DFT results

## InAs(110) (clean surface), surface In atom (bonded to 3 As, and to O of the adsorbate; 0.3 Å below the adsorbate-free surface's top heavy atom) beside the adsorbed product of the step MeOH → OMe* + H* (MeOH dissociates at a bond to H), θ = 0.64 nm⁻²
r²SCAN+rVV10 results
remark: the product may have lower forms
shortest bond length In-As: 2.61 Å
longest bond length In-As: 2.75 Å
bond length In-O (to the adsorbate): 2.02 Å